Calculated properties

Task: estimate the r2SCAN + SOC result for holes in α-HgI2 in P42/nmc.
Answer: thermopower at 600 K for a doping level of 1e+18 cm⁻³ 561 uV/K, thermopower at 600 K for a doping level of 1e+19 cm⁻³ 366 uV/K, thermopower at 600 K for a doping level of 1e+20 cm⁻³ 198 uV/K and thermopower at 600 K for a doping level of 1e+21 cm⁻³ 96 uV/K

Task: estimate the r2SCAN + SOC result for hole carriers in Hf₂N₄Zr in Cmcm, No. 63 (remark: The undoped crystal's own electrons and holes change the coefficient by 10 μV/K or more up to 10¹⁸ per cm³ at 300 K, up to 10¹⁹ at 600 K and up to 10²⁰ at 900 K, and the second set's often at heavier doping and lower temperature too. Those values, of which some even have their sign reversed, hang on the gap, and on giving electrons and holes the same relaxation time. r2SCAN usually makes a gap too narrow. HSE06 gives these bands a gap of 0.72 eV).
Answer: thermopower at 600 K for a doping level of 1e+18 cm⁻³ -60 uV/K, thermopower at 600 K for a doping level of 1e+19 cm⁻³ 143 uV/K, thermopower at 600 K for a doping level of 1e+20 cm⁻³ 236 uV/K and thermopower at 600 K for a doping level of 1e+21 cm⁻³ 82 uV/K

Task: estimate the r2SCAN + SOC result for electrons as charge carriers in α-INTi in Pmmn, No. 59 (remark: The undoped crystal's own electrons and holes change the coefficient by 10 μV/K or more up to 10¹⁹ per cm³ at 300 K, up to 10²⁰ at 600 K and up to 10²⁰ at 900 K, and the second set's often at heavier doping and lower temperature too. Those values, of which some even have their sign reversed, hang on the gap, and on giving electrons and holes the same relaxation time. r2SCAN usually makes a gap too narrow. HSE06 gives these bands a gap of 0.47 eV).
Answer: thermopower at 600 K for a doping level of 1e+18 cm⁻³ -13 uV/K, thermopower at 600 K for a doping level of 1e+19 cm⁻³ -48 uV/K and thermopower at 600 K for a doping level of 1e+20 cm⁻³ -98 uV/K

Task: estimate the r2SCAN + SOC result for hole carriers in BeHgSe₂ in I4̄2d, No. 122.
Answer: thermopower at 600 K for a doping level of 1e+18 cm⁻³ 609 uV/K, thermopower at 600 K for a doping level of 1e+19 cm⁻³ 413 uV/K, thermopower at 600 K for a doping level of 1e+20 cm⁻³ 230 uV/K and thermopower at 600 K for a doping level of 1e+21 cm⁻³ 98 uV/K

Q: What does r2SCAN + SOC give for electrons as charge carriers in OSn in Pmn2₁, No. 31?
A: The thermopower at 600 K for a doping level of 1e+18 cm⁻³ is -500 uV/K, the thermopower at 600 K for a doping level of 1e+19 cm⁻³ is -307 uV/K, the thermopower at 600 K for a doping level of 1e+20 cm⁻³ is -153 uV/K and the thermopower at 600 K for a doping level of 1e+21 cm⁻³ is -75 uV/K.

Q: What does HSE06 + SOC give for hole carriers in Ba₂HfSe₄ in I4/mmm, No. 139?
A: The thermopower at 600 K for a doping level of 1e+18 cm⁻³ is 699 uV/K, the thermopower at 600 K for a doping level of 1e+19 cm⁻³ is 501 uV/K, the thermopower at 600 K for a doping level of 1e+20 cm⁻³ is 307 uV/K and the thermopower at 600 K for a doping level of 1e+21 cm⁻³ is 134 uV/K.

Q: What does r2SCAN + SOC give for electrons as charge carriers in Ag₂HgS₄Sn in Pmn2₁, No. 31 (remark: The undoped crystal's own electrons and holes change the coefficient by 10 μV/K or more up to 10¹⁸ per cm³ at 600 K and up to 10¹⁹ at 900 K, and the second set's often at heavier doping and lower temperature too. Those values hang on the gap, and on giving electrons and holes the same relaxation time. r2SCAN usually makes a gap too narrow. HSE06 gives these bands a gap of 1.04 eV)?
A: The thermopower at 600 K for a doping level of 1e+18 cm⁻³ is -271 uV/K, the thermopower at 600 K for a doping level of 1e+19 cm⁻³ is -132 uV/K and the thermopower at 600 K for a doping level of 1e+20 cm⁻³ is -48 uV/K.

Task: estimate the r2SCAN + SOC result for holes in BaAu2SiSe3S in P1 (remark: The undoped crystal's own electrons and holes change the coefficient by 10 μV/K or more up to 10¹⁸ per cm³ at 900 K, and the second set's often at heavier doping and lower temperature too. Those values hang on the gap, and on giving electrons and holes the same relaxation time. r2SCAN usually makes a gap too narrow. HSE06 gives these bands a gap of 1.41 eV).
Answer: thermopower at 600 K for a doping level of 1e+18 cm⁻³ 507 uV/K, thermopower at 600 K for a doping level of 1e+19 cm⁻³ 310 uV/K and thermopower at 600 K for a doping level of 1e+20 cm⁻³ 131 uV/K